DFT results

According to r2SCAN+rVV10, the reaction MoCl5 → MoCl4* + Cl* at a full inhibitor layer of octylphosphonic acid (bound by OctPO3H2 → OctPO3H2*; 4.5 per nm²), less one molecule per cell, on amorphous Al2O3 film surface with an areal OH density of 7.2/nm² (1.11 nm² cell) (remark: an unconfirmed saddle; one patch of a glass that a learned potential made; the reference layer relaxed to a lower form; the slab has a lower form) has a Bader charge on the reacting Al atom in the transition state of 2.58 e, a Bader charge on the reacting O atom in the transition state of -1.21 e, a Bader charge on the reacting Mo atom in the transition state of 2.18 e and a Bader charge on the reacting Cl atom in the transition state of -0.65 e.